Calculated properties

Experimentally, VO2 (P21/c) has a work function of 4.81 eV. With DFT (PBE), we obtain for the (001) facet of rutile VO<sub>2</sub> [P4<sub>2</sub>/mnm, #136] (5.7 Å film) an electron work function of 4.86 eV.
Calculations on a P atom occupying a Te lattice site (P<sub>Te</sub>) (5-fold site) in a sheet of LaTe<sub>3</sub> (1 in 24) with DFT (PBE) (remark: doubtful) yield an electron work function of 5.05 eV.
Calculations on the (010) facet of Pb<sub>6</sub>S<sub>5</sub>Se [C2/m, #12] (18.9 Å film) with DFT (PBEsol) yield an electron work function of 4.22 eV.
Calculations on the (10-10) surface of CsTaTe3 [P63/mmc] (6.9 Å film) with DFT (PBEsol) yield an electron work function of 3.79 eV.
Calculations on the (100) facet of MnCoB<sub>2</sub> [Pmn2<sub>1</sub>, #31] (7.5 Å film) with DFT (PBEsol) yield an electron work function of 5.09 eV.
With rVV10, we obtain for a freestanding sheet of InGaNSb [Cm, #8] (2 layers) (remark: doubtful) an electron work function of 4.64 eV.
With SCAN, we obtain for the (001) facet of MnP-type PtGe (12.2 Å film) an electron work function of 4.79 eV.
With vdW-DF-cx, we obtain for a Pb atom occupying a Bi lattice site (Pb<sub>Bi</sub>) in a sheet of BiSbS<sub>3</sub> (1 in 4) an electron work function of 6.04 eV.
With DFT (PBEsol), we obtain for a (110)-oriented film of FeRh (about 10 Å thick, with Mn for the outermost Fe) an electron work function of 4.69 eV.
Calculations on the (001) facet of Sn<sub>4</sub>Ge<sub>3</sub> [C2/m, #12] (6.2 Å film) with DFT (PBEsol) yield an electron work function of 4.07 eV.
Calculations on a (001)-oriented film of HfTa<sub>2</sub>C<sub>3</sub> (about 10 Å thick ({110} on the underlying cubic axes), with Nb for the outermost Ta) with DFT (PBE) yield an electron work function of 4.13 eV.
With DFT (LDA), we obtain for a freestanding sheet of TiSnTaS<sub>6</sub> [R3, #146] (1 layer) (remark: doubtful) an electron work function of 5.92 eV.
Calculations on the (11-20) facet of HfMoCN [P3m1, #156] (9.0 Å film) with DFT (PBEsol) yield an electron work function of 4.07 eV.
Calculations on the (11-20) surface of AgIn [P-6m2] (6.4 Å film) with DFT (PBEsol) yield an electron work function of 4.00 eV.
With DFT (PBE), we obtain for the (100) facet of gamma''-Ni<sub>3</sub>Nb [I4/mmm, #139] (3.6 Å film) an electron work function of 4.52 eV.
Calculations on the (010) surface of TaNb2CN2 [Imm2] (6.6 Å film) with DFT (PBE) yield an electron work function of 2.82 eV.